[HSE06] a Si dangling bond (backed by two O and one Si) near the interface of SiO2 on Si(001) (model 2), 0.9 Å into the amorphous SiO2 from interface 1, total charge +1, reaction: Si-F → bare Si + F in a nearby bond (remark: one path at one site in one model; the bonds that change differ from those named; not checked against measurements): energy of the final state relative to the neutral passivated site alone and a hole at the valence edge of Si = 0.87 eV